Simulation summary

DFT (PBEsol) run on Ge2SnTe4 (P-1, #2), Bi(Ge), site fraction 1/10 finished: a = 4.067 Å, unit-cell edge length b = 7.124 Å, c-axis length = 8.221 Å, average distance from the dopant site to its 6 nearest neighbors = 3.089 Å, volumetric strain based on volume per atom = 2.198 %
DFT (r2SCAN) run on spinel GeCu2O4 (I41/amd), Ga substituting for Ge, 1 in 4 finished: a = 5.550 Å, average distance from the dopant site to its 4 nearest neighbors = 1.861 Å, volumetric strain based on volume per atom = -0.170 %